Computed values

## V3Ti2N5 in C2/m, No. 12
PBEsol+DMFT at 600 K with a fixed double counting results
magnetic-ion share of the DMFT DOS at the gap edge where that share is smaller (0 if gapless or if a wide band sets the gap): 0.00 %

## Ni5H4 in R-3m
PBEsol+DMFT at 600 K with a fixed double counting results
magnetic-ion share of the DMFT DOS at the gap edge where that share is smaller (0 if gapless or if a wide band sets the gap): 0.00 %

## RhCoSi in Pnma, No. 62, double counting: fixed, bands: r2scan, kelvin: 600
r²SCAN+DMFT at 600 K with a fixed double counting results
magnetic-ion share of the DMFT DOS at the gap edge where that share is smaller (0 if gapless or if a wide band sets the gap): 0.00 %

## Al2Mn5Nb3 in I4/m, No. 87, double counting: fixed, bands: r2scan, kelvin: 600
r²SCAN+DMFT at 600 K with a fixed double counting results
magnetic-ion share of the DMFT DOS at the gap edge where that share is smaller (0 if gapless or if a wide band sets the gap): 0.00 %

## Co2Ni4N in Cmmm, double counting: fixed, bands: r2scan, kelvin: 600
r²SCAN+DMFT at 600 K with a fixed double counting results
magnetic-ion share of the DMFT DOS at the gap edge where that share is smaller (0 if gapless or if a wide band sets the gap): 0.00 %

## IrCo in I41/amd, No. 141, double counting: fixed, kelvin: 600
r²SCAN+DMFT at 600 K with a fixed double counting results
magnetic-ion share of the DMFT DOS at the gap edge where that share is smaller (0 if gapless or if a wide band sets the gap): 0.00 %

## AlFe2B2 in Cmmm, No. 65, u: 6.5, double counting: fixed, bands: r2scan, kelvin: 600
r²SCAN+DMFT at 600 K with U = 6.5 eV and a fixed double counting results
magnetic-ion share of the DMFT DOS at the gap edge where that share is smaller (0 if gapless or if a wide band sets the gap): 0.00 %

## Sr7LaTi6V2N16 in P4mm, double counting: fixed, bands: pbesol, kelvin: 600
PBEsol+DMFT at 600 K with a fixed double counting results
magnetic-ion share of the DMFT DOS at the gap edge where that share is smaller (0 if gapless or if a wide band sets the gap): 0.00 %

## AlMn4Ti4 in R-3, No. 148, double counting: fixed, bands: r2scan, kelvin: 600
r²SCAN+DMFT at 600 K with a fixed double counting results
magnetic-ion share of the DMFT DOS at the gap edge where that share is smaller (0 if gapless or if a wide band sets the gap): 0.00 %

## Ga3Mn4Mo3Sc2C6 in P-62m, No. 189, double counting: fixed, bands: r2scan, kelvin: 600
r²SCAN+DMFT at 600 K with a fixed double counting results
magnetic-ion share of the DMFT DOS at the gap edge where that share is smaller (0 if gapless or if a wide band sets the gap): 0.00 %

## RhTlO3 in Fd-3m, No. 227, double counting: following, bands: r2scan, kelvin: 600
r²SCAN+DMFT at 600 K with no U on the anions results
magnetic-ion share of the DMFT DOS at the gap edge where that share is smaller (0 if gapless or if a wide band sets the gap): 0.00 %

## Sc2Mn3Co in Cmcm, double counting: fixed, bands: pbesol, kelvin: 600
PBEsol+DMFT at 600 K with a fixed double counting results
magnetic-ion share of the DMFT DOS at the gap edge where that share is smaller (0 if gapless or if a wide band sets the gap): 0.00 %